PBE gives cubic copper(I) telluride (at 9 GPa) a volume of 18 A^3/atom.